{"formula": "(2×1) Si₀.₅Ge₀.₅(100) with one chlorine atom chemisorbed on each atom of the surface dimers", "case": "etch step (*Si)2(*SiCl)GeCl + H(g) → (*Si)(*SiCl)GeHCl + *Si• (H• breaking the Ge-Si back bond, from the Ge side), at a site with one Ge that starts bonded to Cl at 2.16, Si at 2.40, Si at 2.41 and Si at 2.46 Å, whose 2.41 Å bond breaks, 1.22 nm² cell", "xc": "RPBE//r²SCAN+rVV10", "remark": "not checked against measurements; one random arrangement of the alloy", "ΔE (separated reactants → product) [eV]": -0.52}
{"formula": "SiC (silicon carbide)", "sg": "P6₃mc", "case": "Si primary knock-on atom (PKA), 4H polytype, on one of the polytype's inequivalent sites, bonded to 4 C, 192-atom cell at 0 K, kicked along [1 -0.61 -0.39 0.7], 33° from pointing at a bonded neighbour, on a line that passes 0.7 Å from the Si atom 3.0 Å ahead, one trajectory after a recoil of 81 eV", "xc": "DFT-r2SCAN", "remark": "not checked against measurements", "highest potential energy of any trajectory frame, referenced to the ideal crystal [eV]": 64.47}
{"formula": "Ru", "sg": "P63/mmc", "case": "randomly placed Pd atoms on Ru sites, 12.0 per 100 lattice sites", "xc": "r²SCAN on PBEsol geometries", "approximate Ru share of the projected DOS at the Fermi level [%]": 90, "approximate Pd share of the projected DOS at the Fermi level [%]": 10}
{"formula": "P63mc GaN containing 1.2×10²¹ cm⁻³ of Al_Ga substitutional defects (2.78% of Ga sites)", "case": "periodic array of neutral dopants, at the undoped r2SCAN lattice, no spin-orbit coupling", "xc": "TASK on r²SCAN geometries", "remark": "not checked against measurements", "ratio of free-carrier concentration in the host bands to dopant concentration": 0.00}
{"formula": "a Si vacancy near the interface of SiO2 on 4H-SiC(11-20)", "case": "2.3 Å into the 4H-SiC from interface 1, at a site bonded to 4 C", "xc": "HISS", "remark": "one site in one model; the defect moves or rebonds away from this site; a broken-symmetry spin state; the same calculation in HSE06 missed its lab check", "disproportionation energy U_eff for 2 D^q → D^(q+1) + D^(q−1), q = -1 [eV]": 0.14}
{"formula": "rutile germanium dioxide", "sg": "P4₂/mnm", "case": "germanium-site barium", "xc": "DD-RSH-CAM", "remark": "not converged with the cell's size; the host's gap may be too wide", "(+/0) thermodynamic transition level above the valence band edge [eV]": 1.28, "(+/0) thermodynamic transition level below the conduction band edge [eV]": 3.91}
{"formula": "zinc-blende InP", "sg": "F-43m", "case": "interstitial Pt, neutral, 1e20 defects/cm³", "xc": "r²SCAN + T-matrix and Boltzmann transport", "remark": "this method missed its lab check; rough, as an atom is too loosely held to be harmonic", "κL (300 K, massless defect, IFC perturbation only) [W/m·K]": 13.5}
{"formula": "rearranged form of amorphous HfO2 with F, then modified (O replaced by 2 F: 5.0 per nm²)", "case": "recoil ejection of HfF5 from the surface, kick along the outward normal to the group HfF5 as a whole with ligands that it shared with its neighbours, which has 2 Hf-F and 4 F-Hf bonds to the surface and whose Hf lies 1.82 Å below the highest atom, 1.19 nm² cell at 0 K, one trajectory after a recoil of 7.741 eV, the departing fragment being the kicked atoms with any ligands that hung on them, less any that have broken away", "xc": "r²SCAN molecular dynamics", "remark": "may be off, as the trajectory didn't conserve energy well; a learned potential made the glass", "decelerating force on the departing fragment at 23.04 fs [eV/Å]": 5.95, "decelerating force on the departing fragment at 53.04 fs [eV/Å]": 2.77, "decelerating force on the departing fragment at 89.04 fs [eV/Å]": 2.43, "decelerating force on the departing fragment at 140.04 fs [eV/Å]": 1.55, "decelerating force on the departing fragment at 212.04 fs [eV/Å]": -0.36, "decelerating force on the departing fragment at 314.03 fs [eV/Å]": -0.82}
{"formula": "gaseous Ir(EtCp)2", "case": "name: bis(ethylcyclopentadienyl)iridium", "xc": "binary-encounter-Bethe (BEB) theory on G0W0 levels//ωB97X-D3(BJ)", "remark": "not checked against measurements", "Maxwellian-averaged ionization rate coefficient at an electron temperature of 2 eV [m³/s]": 4.7e-15, "Maxwellian-averaged ionization rate coefficient at an electron temperature of 3 eV [m³/s]": 2.1e-14, "Maxwellian-averaged ionization rate coefficient at an electron temperature of 5 eV [m³/s]": 9.1e-14, "Maxwellian-averaged ionization rate coefficient at an electron temperature of 10 eV [m³/s]": 3.8e-13}
{"formula": "fluorite calcium fluoride", "case": "pair made of fluorine-site oxygen and the fluorine self-interstitial, charge 0, atom: Ca with 7 F at 2.29 to 2.34 Å and 1 O at 2.67 Å, 2.7 Å from the defect", "xc": "HSE06 ΔSCF on r²SCAN geometries", "remark": "such values missed their lab check, which had only other elements; the ground state's spin is unsure", "Ca 2p core-level shift (CLS) referenced to the ideal bulk crystal [eV]": 0.24}
{"formula": "wurtzite aluminum nitride", "sg": "P6₃mc", "case": "pair made of aluminum-site hafnium and aluminum-site titanium, charge +1, spin 1/2, about Cs symmetry, nucleus: N with 3 Al at 1.88 to 1.93 Å, 1 Ti at 2.04 Å and 1 Hf at 2.90 Å, 2.04 Å from the atom with the most spin", "xc": "DD-PBE0 on HSE06 geometries", "¹⁴N Fermi contact hyperfine constant [MHz]": -2.42, "nitrogen-14 anisotropic hyperfine parameter (A∥ − a)/2 [MHz]": 1.90, "¹⁴N nuclear quadrupole coupling constant [MHz]": -0.69, "∫(ρ↑ − ρ↓) dV over the atom's Voronoi cell [electrons]": 0.040}
{"formula": "amorphous In-Ga oxide (In:Ga = 2:1)", "case": "O atom (bonded to 2 In and 1 Ga; to 3 In and 1 Ga without the defect; 3.52 Å from the defect) at interstitial H (charge -1; as a hydroxyl; nearest metals Ga at 2.3 Å, In at 2.4 Å, In at 2.5 Å, In at 2.7 Å and In at 2.8 Å)", "xc": "HSE06 on r²SCAN geometries", "remark": "such values missed their lab check; a learned potential made the glass; it may ionize in a larger cell; metals trap two of the electrons, and in HSE06 such forms are almost never as stable as charge +1", "¹⁷O quadrupole coupling C_Q (eQV_zz/h) [MHz]": 5.12}